ordered Ga0.75Al0.25N (space group P-43m), +1.6% (001) biaxial strain | PBEsol | theoretical density: 5.372 g/cm^3 | average nearest-neighbor distance: 1.924 Å | shortest center-to-vertex distance in the N coordination polyhedron: 1.905 Å | maximum first-shell bond length around nitrogen: 1.957 Å | εzz (z normal to the (001) plane): -1.791 %
Cd4PbSrO6 (space group Cmmm) | PBE | theoretical density: 6.807 g/cm^3 | average nearest-neighbor distance: 2.263 Å | lattice parameter along the a axis: 4.566 Å | cell length b: 12.79 Å | cell parameter along the c axis: 7.019 Å | mean Cd-site bond distance (CN = 4): 2.235 Å